Q: What does DFT (PBEsol) give for the (100) face of monoclinic gallium oxide (6.0 Å film)?
A: The surface energy σ is 0.6 J m-2.

Task: estimate the PBE+D4 result for the (001) face of rock-salt strontium oxide in Fm-3m, No. 225 (7.7 Å film) (remark: doubtful: it includes the strain energy of another functional's geometry).
Answer: surface energy σ 0.7 J m-2

Task: estimate the DFT (PBE) result for the (110) face of VWSi4 in C2/m, No. 12 (8.9 Å film).
Answer: surface energy σ 2.2 J m-2

Q: What does DFT (PBEsol) give for the (100) surface of alpha-PbO2-type GeO2 in Pbcn (4.3 Å film)?
A: The surface energy σ is 1.5 J m-2.

Task: estimate the DFT (PBEsol) result for the (010) face of In2GaP3 in Imm2, No. 44 (6.1 Å film).
Answer: surface energy σ 0.8 J m-2

Task: estimate the DFT (r2SCAN) result for the (001) face of rock-salt aluminum arsenide (13.1 Å film).
Answer: surface energy σ 0.5 J m-2

Q: What does PET-OMat-S (machine-learned potential) give for the (001) face of B1 tin carbide (11.9 Å film)?
A: The surface energy σ is 0.7 J m-2.

Task: estimate the PET-OMat-S+D3(BJ) (machine-learned potential) result for the (110) face of cubic boron arsenide (15.3 Å film).
Answer: surface energy σ 1.9 J m-2

Task: estimate the DFT (PBE) result for the (010) face of FeNiB2 in Amm2, No. 38 (7.3 Å film).
Answer: surface energy σ 2.9 J m-2

Task: estimate the revPBE result for the (100) face of HfSiO4 (hafnium silicate) in Pmn2_1, No. 31 (6.0 Å film) (remark: doubtful: it includes the strain energy of another functional's geometry).
Answer: surface energy σ 0.3 J m-2

Task: estimate the MEAM (force field) result for the (10-10) face of CoPd in P-3m1, No. 164 (9.1 Å film).
Answer: surface energy σ 1.8 J m-2

Q: What does DFT (PBE) give for the (11-20) face of AlBP2 in P3m1, No. 156 (13.9 Å film) (remark: doubtful: it includes the strain energy of another functional's geometry)?
A: The surface energy σ is 0.4 J m-2.

Task: estimate the DFT (PBEsol) result for the (001) face of YGaO3 in C2/m, No. 12 (12.0 Å film).
Answer: surface energy σ 1.6 J m-2

Task: estimate the DFT (PBE) result for the (001) face of ordered PdSi0.5Ge0.5 in P2_1, No. 4 (21.4 Å film).
Answer: surface energy σ 0.7 J m-2

Task: estimate the DFT (PBE) result for the (11-20) surface of Ga3Al2PAs4 in R3m (4.0 Å film).
Answer: surface energy σ 0.5 J m-2

Task: estimate the EAM (force field) result for the (111) face of L12 AuCu3 (10.7 Å film).
Answer: surface energy σ 1.3 J m-2

Q: What does DFT (LDA) give for the (11-20) face of ordered Sc0.5Ga0.5N in P3m1, No. 156 (5.1 Å film) (remark: doubtful: it includes the strain energy of another functional's geometry)?
A: The surface energy σ is 1.7 J m-2.

Task: estimate the DFT (LDA) result for the (001) face of Te (tellurium) in Pm-3m, No. 221 (12.8 Å film) (remark: doubtful: it includes the strain energy of another functional's geometry).
Answer: surface energy σ 0.3 J m-2

Q: What does PET-MAD-S 1.6 (machine-learned potential) give for the (001) face of bcc indium (7.6 Å film)?
A: The surface energy σ is 0.4 J m-2.
Measurements on In (I4/mmm) find a mean surface energy of 0.63 J/m² (generally measured just below the melting point).

Task: estimate the DFT (PBE) result for the (11-20) face of InCu2Sb in P-6m2, No. 187 (10.5 Å film).
Answer: surface energy σ 0.7 J m-2

Task: estimate the DFT (PBEsol) result for the (100) surface of LiBe2PbGe in P4/nmm (7.9 Å film) (remark: doubtful: it includes the strain energy of another functional's geometry).
Answer: surface energy σ 0.5 J m-2

Task: estimate the PET-OMAD-S (machine-learned potential) result for the (010) surface of NbW3Ti2C6 in C2/m (4.6 Å film).
Answer: surface energy σ 3.2 J m-2

Task: estimate the DFT (PBEsol) result for the (010) face of FeTeS in Pmn2_1, No. 31 (9.6 Å film) (remark: doubtful).
Answer: surface energy σ 1.4 J m-2

Q: What does PET-MAD-S 1.6 (machine-learned potential) give for the (010) face of MgZn3S3Se in Cm, No. 8 (3.9 Å film)?
A: The surface energy σ is 0.4 J m-2.